First-principles data

h-BN (P63/mmc), Si on B's site next to interstitial H, at the measured lattice, charge +1, spin 1/2, about Cs symmetry, nucleus: B with 3 N at 1.44 to 1.45 Å, 3.19 Å from the atom with the most spin, mean of 2 alike | PBEsol on HSE06 geometries (remark: this charge is never the stable one) | isotropic hyperfine parameter a for ¹¹B -1.54 MHz | A_dip(¹¹B) (A∥ = A_iso + 2A_dip) 1.05 MHz | nuclear quadrupole coupling constant of ¹¹B 3.43 MHz | local spin population from Voronoi analysis 0.008 electrons
zinc-blende ZnSe (F-43m), Au on Zn's site, charge -1, atom: Se with 3 Zn at 2.41 Å and 1 Au at 2.58 Å, 2.6 Å from the defect | HSE06 ΔSCF on r2SCAN geometries (remark: such values missed their lab check, which had only other elements) | change in selenium 3d binding energy from its perfect-crystal value -0.71 eV
wurtzite ZnO (P63mc), Te on O's site, net spin 0 μB at charge +6 and 1 μB at charge +5 | HSE (remark: the same atoms are lower as another defect; it has rearranged away from the named sites; one charge is never the lowest (negative U); an unsure charge correction; such values missed their lab check) | relaxation energy in charge state +6, from the equilibrium geometry of charge state +5 2.28 eV
unfunctionalized AlN(10-10), ordered monolayer of the phosphonic acid C2H7O3P (R-PO(OH)2 → RPO3H* + H*, R = ethyl, H* on a surface anion), 2-molecule cell, 4.32 molecules/nm² | BEEF-vdW on rev-vdW-DF2 geometries (remark: not checked against measurements; protons moved, so the layer isn't quite the equation's product; the molecules pull a cation off the surface, and may etch it) | SAM formation energy per molecule vs the unfunctionalized surface and gas-phase precursor (negative if exothermic) -5.40 eV
amorphous In-Zn-O with In:Zn = 2:1, In atom (bonded to 6 O at 2.13 to 2.27 Å), non-defective cell, melt-quench realization 6 | HSE06 on r2SCAN geometries (remark: such values missed their lab check, which had only other elements; a learned potential made the glass) | QCC C_Q for In-115 129 MHz
wurtzite AlN with Ca on 16.7% of the cation sites and Zr on 16.7% of the cation sites, (0001) film at +2% biaxial strain, one quasi-random Al32Ca8Zr8N48 cell, uniform polarization reversal through the layered hexagonal structure | r2SCAN+rVV10 | V_TS per cation 22.51 Å^3 | ratio of lattice constants c/a at the transition state 1.356 | calculated VBM–CBM gap (at the transition state) 0.94 eV
SiO2(101) surface (α-cristobalite) bearing 4.9 OH/nm² as single silanols, reaction O-W(NtBu)2(NMe2)* + O3 → O-W(NtBu)2(NMeCH2-OOOH)* (oxidant's insertion; following O-H* + W(NtBu)2(NMe2)2 → O-W(NtBu)2(NMe2)* + HNMe2; the grafted W is bonded to one O of the surface), A = 1.63 nm² per surface cell | transition-state theory on HSE06-D3(BJ)//r2SCAN+rVV10 (remark: not checked against measurements; a higher saddle may lie on the way; a lower path may exist; an electron probably moves on adsorption; one determinant describes ozone poorly; the surface has already gained unpaired spins) | common logarithm of the rate constant in s⁻¹ for the adsorbed reactant to cross the barrier at 100 °C 7.4 | common logarithm of the rate constant in s⁻¹ for the adsorbed reactant to cross the barrier at 200 °C 8.7 | common logarithm of the rate constant in s⁻¹ for the adsorbed reactant to cross the barrier at 300 °C 9.5 | common logarithm of the rate constant in s⁻¹ for the adsorbed reactant to cross the barrier at 400 °C 10.2
uncovered (111) face of rhodium, Cl atom (in Cl4Ta; bonded to Ta, and to Rh of the surface; one of 3 alike) of the adsorbed product of the step TaCl5 → TaCl4* + Cl*, coverage 1.01 × 10¹⁴ cm⁻² | r2SCAN+rVV10 (remark: the product may have lower forms) | bonded Cl–Ta distance 2.45 Å | length of the Cl-Rh bond to the substrate 2.44 Å | z − z(top heavy atom of the adsorbate-free surface) 2.5 Å
W on the Si site at the coincidence interface between tetragonal MoSi2(110) and Ti-terminated TiN(111), most stable site, solute coverage 1 atom per 0.71 nm², 4:9 coincidence cell, 0.1° rotation, TiN strained 0.9% and 0.6% | r²SCAN (remark: an idealized interface, with no sites tried inside the TiN) | Voronoi cell volume of the W solute 14.7 Å^3
bare Ti(0001), ordered monolayer of the thiol C4H10S (R-SH → RS* + ½ H2, R = butyl), 5.39 molecules per nm², 2 per cell | optB88-vdW on rev-vdW-DF2 geometries (remark: this kind of calculation missed its lab check; r2SCAN+rVV10's magnetism here may be an artefact; such changes were mostly too negative; noisy by about 0.05 eV; without spin, though the layer may be magnetic) | work function shift ΔΦ on coating -2.07 eV
amorphous WO3 network, reaction W-O + HCl → W-Cl + H-O of one molecule with one W-O bond, arithmetic mean across 3 typical bonds | r2SCAN on r2SCAN+rVV10 geometries (remark: the same calculation in r2SCAN+rVV10 missed its lab check on reaction energies; a learned potential made the glass; its cells are open ones, with large voids; the search is unsure in glasses with a metal; at some sites the attacked bond doesn't fully break) | reaction energy ΔE referenced to the isolated molecule and the bare glass, negative if favorable 0.16 eV
bare Ir(111), band of the rock of CH3 bonded to N (the 3rd highest in wavenumber of 3 such; one mode per cell) at the reacting site before the step NMe2* + H* → HNMe2 (earlier: HNMe2 dissociates at a bond to H), 1.0 nm² cell | rev-vdW-DF2 (remark: not checked against measurements) | I_IR per cell (E ⊥ surface) 0.0 km/mol
amorphous In-Zn-O with In:Zn = 1:5, O atom (bonded to 4 Zn; 3.00 Å from the defect) at interstitial H (charge +1; as a hydroxyl; nearest metals Zn at 2.3 Å, Zn at 2.4 Å, Zn at 2.6 Å, Zn at 2.7 Å and Zn at 2.8 Å) | HSE06 on r2SCAN geometries (remark: such values missed their lab check; a learned potential made the glass; includes a lasting rearrangement of the glass) | ¹⁷O quadrupolar coupling constant C_Q -2.14 MHz
gaseous SOCl2, name: thionyl chloride | G0W0@ωB97X-D3(BJ)//ωB97X-D3(BJ) | BE of occupied level 1 (levels counted from the highest, degeneracies grouped) 11.2 eV | BE of occupied level 2 (levels counted from the highest, degeneracies grouped) 12.0 eV | BE of occupied level 3 (levels counted from the highest, degeneracies grouped) 12.3 eV | BE of occupied level 4 (levels counted from the highest, degeneracies grouped) 12.7 eV | BE of occupied level 5 (levels counted from the highest, degeneracies grouped) 13.3 eV | BE of occupied level 6 (levels counted from the highest, degeneracies grouped) 13.5 eV
gaseous YH3, name: yttrium trihydride | binary-encounter-Bethe (BEB) theory on G0W0 levels//ωB97X-D3(BJ) (remark: not checked against measurements) | total EI cross section (70 eV) 7.00 Å² | total EI cross section (100 eV) 6.43 Å² | total EI cross section (200 eV) 4.74 Å² | total EI cross section (500 eV) 2.65 Å² | total EI cross section (1000 eV) 1.57 Å²
gas-phase reaction Ga(allyl)3 → Ga(allyl)2 + allyl | a collision-limit estimate on CCSD(T)//PBE0-D3(BJ) (remark: not checked against measurements; the program warned about an electronic state) | upper bound on log10(k∞/s⁻¹) at 400 °C 0.0
amorphous Ga2O3 network, reaction Ga-O + HF → Ga-F + H-O of one molecule with one Ga-O bond, before the molecule arrives at one representative 1.9 Å Ga–O bond, attacked Ga coordinated by 4 O, leaving O by 3 Ga at 101° and 137° to that bond | r2SCAN+rVV10 (remark: a learned potential made the glass) | Bader charge on Ga at the site of attack 1.93 e | partial charge (Bader) on the leaving O -1.31 e
interstitial H near the interface of SiO2 on Si0.75Ge0.25(110) strained to Si, 1.3 Å into the amorphous SiO2 from interface 1, bonded to 1 O at charge +1, bonded to 1 Si at charge -1 | HSE (remark: one site in one model; its rebonding leaves an atom further out short of a bond) | net spin polarization N↑ − N↓ in charge state 0 1 μB | d(H–Si), shortest bond of the H atom, q = 0 1.492 Å | partial charge of the hydrogen atom from intrinsic atomic orbitals, charge state 0 -0.11 e | largest atomic Hirshfeld spin population, on Ge, charge state 0 0.47 μB
5-atom Mn cluster on Ru(0001) covered by a full monolayer of H in fcc hollow sites, minimum-energy piled-up or vertical arrangement | r2SCAN+rVV10 | shortest Mn-Mn distance in the cluster 2.50 Å | closest contact with a surface H atom 1.90 Å | overall charge state of the cluster from Bader charge analysis 2.22 e | sum of the Hirshfeld spin moments of the cluster atoms 5.1 μB | cluster–support adhesion energy, E_adh (gas-phase cluster fixed in the adsorbed geometry as reference, positive for binding) 8.94 eV
otherwise saturated H/Si(110) surface, reaction Si(SiH3)4(g) → Si(SiH3)3* + SiH3* (dissociative adsorption) at two bonded surface atoms (bare Si and bare Si), in-plane supercell area of 1.25 nm² | HSE06-D3(BJ)//r2SCAN+rVV10 (remark: r2SCAN+rVV10 missed its lab check on barriers) | barrier height ΔE‡ referenced to the adsorbed reactant state 0.61 eV | transition-state energy relative to the separated reactants -0.34 eV | E_a,rev 2.34 eV | overall energy barrier (largest rise from any state to a subsequent one) 0.61 eV
AlRh (Pm-3m, #221), Ni randomly substituted for Rh, concentration 24% on the rhodium sublattice, 11.8 per 100 sites overall, frozen ions, orientationally averaged | r2SCAN + Kubo-Greenwood on PBEsol geometries | ρ_0 37.2 μΩ cm | concentration-normalised residual resistivity of the defects 3.2 μΩ cm per % of sites
a-In–Ga–Zn–O with cation ratio In:Ga:Zn = 1:3:2, Ga atom (with a share of the trapped electrons; neighbours O at 1.87, 2.02 and 2.03 Å; nearest metal Zn at 2.43 Å; 2.48 Å from the defect) at interstitial H (charge -1; as a hydroxyl; nearest metals Ga at 2.5 Å, Zn at 2.5 Å, Zn at 2.6 Å, Ga at 2.7 Å and In at 2.9 Å) | HSE06 on r2SCAN geometries (remark: such values missed their lab check; a learned potential made the glass; metals trap two of the electrons, and in HSE06 such forms are almost never as stable as charge +1; includes a lasting rearrangement of the glass) | ⁷¹Ga NMR quadrupolar coupling parameter C_Q -43.3 MHz | quadrupolar asymmetry 0.07
HfO2 (polar orthorhombic, Pca2_1) co-doped with Y on 12.5% and Ge on 6.25% of cation sites, with charge-compensating vacancies on 3.12% of the O sublattice, fully relaxed, one Hf26Y4Ge2O62 special quasirandom structure (SQS), single-domain, x_1 along the long axis and x_3 along P, with P referenced to fluorite | LDA (remark: not checked against measurements; functionals disagree widely) | 33 component of the piezoelectric strain tensor d -5.7 pm/V | substrate-clamped piezoelectric response d33,f along c -6.07 pm/V
a-In–Ga–Zn–O with cation ratio In:Ga:Zn = 2:1:1, In atom (neighbours O at 2.07, 2.15, 2.15, 2.17, 2.20 and 2.23 Å; nearest metal Zn at 2.86 Å), non-defective cell, melt-quench realization 8 | r²SCAN (remark: not checked against measurements; a learned potential made the glass) | In 1s binding energy shift without final-state effects, relative to the In average in the defect-free film -0.63 eV